Calculated properties

With rev-vdW-DF2, we obtain for the Sn_Bi defect in BiSe2 (P-1) (1 out of 12) (remark: doubtful: it includes the strain energy of another functional's geometry) a substitution energy of 0.20 eV. With OFR2, we obtain for the Li_Ca defect in CaV2O5 (P2_1/m) (1 out of 4) (remark: doubtful: it includes the strain energy of another functional's geometry) a substitution energy of 2.70 eV. With GGA-PBEsol, we obtain for the Ti_Y defect (3-fold site) in Y3InN2 (P6_3/mmc) (1 out of 18) a substitution energy of 0.29 eV. With r²SCAN+rVV10+SOC, we obtain for Ta substituting for Ti (next to 12 Ti) in Ti4Zn (I4/mmm) (1 in 20) (remark: doubtful: it includes the strain energy of another functional's geometry) a substitution energy of 0.09 eV. With r2SCAN meta-GGA, we obtain for Se substituting for As (site 3 of 4) in InAl4PAs4 (R3m) (1 in 16) a substitution energy of 0.59 eV. Calculations on the Mn_Cu defect (5-fold site) in Sr2AgCu3P4 (C222) (1 out of 9) with BEEF-vdW yield a substitution energy of -0.76 eV. With PET-MAD-S 1.6 (machine-learned potential), we obtain for the Ga_In defect in RaIn2P2 (P6_3/mmc) (1 out of 12) a substitution energy of 0.19 eV. With r2SCAN meta-GGA, we obtain for the Sn_Ta defect (14-fold site) in Ta5Al3 (Fmmm) (1 out of 20) a substitution energy of 1.39 eV.